Simulation summary

When Ga3AlO6 (space group Cmc21) is calculated with HSE06 (remark: doubtful: the result may have an error that comes from the set-up or the analysis), the mean distance between the gallium site and the 7 closest atoms is 2.243 angstrom.